Computed values

r2SCAN+rVV10 predicts that a C atom (in C9H24N3Zr; bonded to 3 H and N; one of 3 alike) of the adsorbed product of the step O-H* + Zr(NEtMe)4 → O-Zr(NEtMe)3* + HNEtMe on α-Al$_2$O$_3$ (0001) (hydroxylated, bridging OH: 15.3 nm⁻²) (adsorbed at a surface density of 0.73 × 10¹⁴ per cm²) (remark: the product may have lower forms) has a shortest bond length C-H of 1.09 Å, a longest bond length C-H of 1.10 Å, a bond length C-N of 1.45 Å and a height above the adsorbate-free surface's top heavy atom of 2.8 Å.

r2SCAN+rVV10 gives a C atom (in C4H13MoN2O; bonded to 3 H and N; one of 4 alike) of the adsorbed product of the step O-Mo(NMe2)3* + H2O → O-Mo(NMe2)2(OH)* + HNMe2 (earlier: Mo(NMe2)4 binds at O-H and loses NMe2 as HNMe2) on α-cristobalite SiO$_2$(101) surface with 4.9 single silanol groups per nm² (adsorbed at a surface density of 0.61 × 10¹⁴ per cm²) (remark: not fully relaxed in its magnetic state; the product may have lower forms) a shortest bond length C-H of 1.09 Å, a longest bond length C-H of 1.10 Å, a bond length C-N of 1.46 Å and a height above the adsorbate-free surface's top heavy atom of 2.7 Å.

r2SCAN+rVV10 gives a C atom (bonded to 3 H and Si; one of 2 alike) of intact adsorbed SiMe2(OMe)2 on bare Cu(111) surface (adsorbed at a surface density of 1.14 × 10¹⁴ per cm²) a shortest bond length C-H of 1.09 Å, a longest bond length C-H of 1.10 Å, a bond length C-Si of 1.85 Å and a height above the adsorbate-free surface's top heavy atom of 3.6 Å.

r2SCAN+rVV10 predicts that a C atom (in C6H17N2Si; bonded to 2 H and Si, and to Si of the surface) of reacted SiMe2(NMe2)2 (split into C6H17N2Si (on N and Si) and H (on N)) on bare β-Si3N4(0001) (coverage 0.67 per nm²) (remark: the surface is metastable, as it has a lower form; other products may be lower) has a shortest bond length C-H of 1.09 Å, a longest bond length C-H of 1.10 Å, a bond length C-Si of 1.96 Å, a bond length C-Si (to the surface) of 1.89 Å and a height above the adsorbate-free surface's top heavy atom of 1.2 Å.